PET-OMAD-S (machine-learned potential) run on Nb2Se3 [P-1], neutral Se vacancy (3-fold site), 30-atom cell, Se-rich finished: E_form = 2.85 eV
PBE+D4 run on indium gallium aluminum oxide (In2GaAlO4) [P-3m1], neutral O vacancy (V(O)) (next to 3 Ga), 32-atom simulation cell, with respect to the elemental phases (remark: doubtful: it includes the strain energy of another functional's geometry) finished: E_form = 4.46 eV
PET-OMAD-S (machine-learned potential) run on Cd3Zn3S2Te4 [P3m1], neutral Te-on-S antisite (next to 4 Cd), 36-atom cell, from the pure elements finished: E_form = 0.50 eV
rev-vdW-DF2 run on indium gallium aluminum oxide (InGaAl2O6) [R3], neutral Al-on-Ga antisite defect (Al(Ga)), 40-atom simulation cell, with respect to the elemental phases (remark: doubtful: it includes the strain energy of another functional's geometry) finished: E_form = -3.29 eV
DFT-PBEsol run on aluminum hafnium carbide (Al4Hf3C6) [R-3m], neutral Al-on-Hf antisite defect (Al(Hf)) (site 2 of 2), 52-atom simulation cell, with respect to the elemental phases finished: E_form = 4.02 eV
DFT (LDA) run on t-barium tetrafluorostannate, neutral Sn vacancy (V(Sn)), 24-atom simulation cell, with respect to the elemental phases (remark: doubtful: it includes the strain energy of another functional's geometry) finished: E_form = 2.32 eV
MACE-MPA-0 (machine-learned potential) run on Zr-Ni-Zn compound ZrNi4Zn [F-43m], neutral Ni-on-Zr antisite defect (Ni(Zr)), 24-atom simulation cell, with respect to the elemental phases finished: E_form = 3.09 eV
DFT-PBEsol run on Ru-Cu-Al compound RuCuAl2 [Amm2], neutral Ru vacancy (V(Ru)) (next to 8 Al, 1 Cu and 5 Ru), 24-atom simulation cell, with respect to the elemental phases finished: E_form = 1.81 eV
PET-OMat-S (machine-learned potential) run on Li-Ga compound Li2Ga [Cmcm], neutral Ga-on-Li antisite defect (Ga(Li)) (8-fold site), 36-atom supercell, Ga-rich conditions finished: E_form = -0.33 eV
RPBE run on SnSi2Ge3 [P1], neutral Sn interstitial, 24-atom cell, from the pure elements (remark: doubtful: it includes the strain energy of another functional's geometry) finished: E_form = 2.94 eV
DFT-PBE run on In2Ga3PAs4 [Cm], neutral As-on-In antisite (next to 1 As and 3 P), 30-atom cell, from the pure elements (remark: doubtful: it includes the strain energy of another functional's geometry) finished: E_form = 1.72 eV
PET-OMat-S (machine-learned potential) run on yttrium scandium nitride (YSc5N6) [C2/m], neutral N interstitial (N(i)), 24-atom simulation cell, with respect to the elemental phases finished: E_form = 2.87 eV
DFT-PBEsol run on wurtzite ZnSe [P63mc], neutral Se vacancy, under +2% of biaxial strain in the (0001) plane, 36-atom cell, Se-rich (remark: doubtful: it includes the strain energy of another functional's geometry) finished: E_form = 3.75 eV
SevenNet-0 (machine-learned potential) run on face-centered cubic copper, neutral H in an interstitial position (H(i)), 27-atom simulation cell, with respect to the elemental phases finished: E_form = 0.42 eV
DFT-PBEsol run on palladium cadmium arsenide (Pd5CdAs) [P4/mmm], neutral Pd vacancy (V(Pd)) (12-fold site), 28-atom simulation cell, with respect to the elemental phases finished: E_form = 1.35 eV
DFT-PBEsol run on MgLaGa [P31m], neutral La-on-Ga antisite (next to 6 La and 3 Mg), 27-atom cell, from the pure elements finished: E_form = 2.87 eV